Compound  System  Theory  Remark  Band center of the majority-spin V d impurity band in the conduction band relative to E_VBM [eV]  E_min(V d, majority spin, CB) − E_VBM [eV]  Upper band edge of the majority-channel V d states in the conduction band relative to the VBM [eV]  Occupancy of the majority-spin V d-like state in the CB [%]  Share on V of the majority-spin V d level in the conduction band [%]
hexagonal MoTe2 (2H, P63/mmc) with 12.5% V occupancy of the Mo site (1.6×10²¹ V atoms/cm³)  ordered uncharged dopants in a bulk layered crystal, r2SCAN+rVV10-optimized lattice of the undoped material, spin-orbit effects ignored  r2SCAN on r2SCAN+rVV10 geometries  not checked against measurements  1.06  0.64  2.03  0.0  36